DFT results

optB86b-vdW gives RhOCl in Pmmn, no. 59 a net spin moment of 0.0 μB per atom. r²SCAN predicts that Cs2Li2GeO4 in P-1, no. 2 has a net spin moment of 0.0 μB per atom. r²SCAN gives Mg2VB6 in P6/mmm, no. 191 a net spin moment of 0.0 μB per atom. r²SCAN predicts that CaLuY3Si3O13 in P6_3, no. 173 has a net spin moment of 0.0 μB per atom. r²SCAN predicts that Ca4TeSeS2 in R-3m has a net spin moment of 0.0 μB per atom. r2SCAN+D3 gives Se in R-3, no. 148 a net spin moment of 0.0 μB per atom. r²SCAN gives NaV2F6 in C2/m, no. 12 (remark: the magnetic order is undecided) a net spin moment of 0.6 μB per atom. r2SCAN+rVV10 gives CaP3 in P-1, no. 2 a net spin moment of 0.0 μB per atom.